Calculated properties

1. Ni11Fe4Mn (space group Cm), (010) plane strained biaxially by +2.4%: DFT (PBE) lattice parameter a 8.185 Å, unit cell dimension b 3.440 Å, lattice parameter c 13.14 Å, ρ 8.367 g/cm^3, average nearest-neighbor distance 2.488 Å, smallest first-neighbour distance of manganese 2.509 Å
2. MoWSe4, atomically thin sheet: r2SCAN meta-GGA E_vac − E_VBM 5.22 eV
3. PbSiP2 (space group R3m): r2SCAN+rVV10 atomic volume 26.1 Å^3/atom
4. NaFeO2 (space group C2/m), -1.5% biaxial strain in the (001) plane: DFT (PBE) longest O bond length in the first coordination shell 2.094 Å, lattice strain Δd/d_0 of the (001) planes 0.802 %
5. γ-TiCu (space group P4/nmm), at 12 GPa: DFT (PBEsol) lattice parameter a 3.002 Å, lattice parameter c 5.717 Å, ρ 7.181 g/cm^3, average nearest-neighbor distance 2.507 Å, smallest first-neighbour distance of titanium 2.546 Å, longest Ti bond length in the first coordination shell 3.054 Å; vs observed: TiCu (B11, P4/nmm) at ambient pressure: a = 3.12, c = 5.92 Å; TiCu (amorphous) at ambient pressure: density = 6.25 g/cm³
6. Si2GeO6 (space group C2), (001) plane strained biaxially by -2%: DFT (PBEsol) longest Ge bond length in the first coordination shell 1.760 Å, lattice strain Δd/d_0 of the (001) planes 0.761 %
7. Au2O3Cl (space group R-3m): SCAN (remark: doubtful) DOS near E_F (about ±0.4 eV) 0.805 states/eV per atom
8. TiHf2Sr3O9 (space group P4/mmm): SCAN electron band mass 0.73 m_e
9. AgNi (space group R-3m), under an applied pressure of 1.5 GPa: DFT (PBE) atomic volume 14.3 Å^3/atom
10. WSe2, atomically thin sheet, at the lattice parameters of WS2: HSE06@PBE calculated min. direct gap 2.722 eV
11. WZrLi2O6 (space group R3), (0001) plane strained biaxially by -1%: DFT (PBEsol) lattice parameter a 5.114 Å, lattice parameter c 13.96 Å, ρ 6.064 g/cm^3, average nearest-neighbor distance 1.938 Å, smallest first-neighbour distance of oxygen 1.863 Å, longest O bond length in the first coordination shell 2.295 Å
12. HfTiSi2O8 (space group Pmmm): r2SCAN meta-GGA calculated min. direct gap 1.960 eV
13. Pt2Ti2GeSi (space group R3m), (0001) plane strained biaxially by +1.6%: optB88-vdW (remark: doubtful: it includes the strain energy of another functional's geometry) E_strain 7.075 meV/atom
14. FeMnMo2 (space group P4/mmm): MACE-MPA-0 (machine-learned potential) (remark: without LO-TO splitting) ω_max(Γ) 192 cm^-1
15. HfZr3S8 (space group P-4m2): SevenNet-l3i5 (machine-learned potential) atomic volume 21.2 Å^3/atom
16. LiNaC2 (space group Imm2): DFT (PBEsol) atomic volume 15.0 Å^3/atom
17. YSi2TaO8 (space group I-4m2), -2% uniaxial strain along [100]: HSE06@PBE calculated band gap 5.38 eV
18. GaY5N6 (space group P-6m2): PET-OMAD-S (machine-learned potential) formation enthalpy -1.45 eV/atom
19. PtCs2H3F3 (space group Fmm2): PET-MAD-S 1.6 (machine-learned potential) lowest zone-centre optic mode frequency (negative when imaginary) 68.76 cm^-1
20. Ga3AlN2Sb2 (space group Cm): r2SCAN+rVV10 DOS near E_F (about ±0.2 eV) 0.190 states/eV per atom
21. Sm2SbVO7 (space group Imma): PBE+U lattice parameter a 7.370 Å, unit cell dimension b 7.468 Å, lattice parameter c 10.44 Å
22. KCsCl2 (space group R-3m), (0001)-plane biaxial strain: +1%, cell clamped out of plane: DFT (PBEsol) (remark: without LO-TO splitting) ω_max(Γ) 138 cm^-1
23. L12-ordered AgCu3, (001) plane strained biaxially by +1%: PET-OMat-S (machine-learned potential) E_strain 0.708 meV/atom, average in-plane stress (tensile positive) 0.823 GPa
24. LiNaAs2Se4 (space group Cm), +2% strain along [010], no Poisson relaxation: DFT (PBEsol) (remark: doubtful) hole effective mass (harmonic mean over directions) 0.568 m_e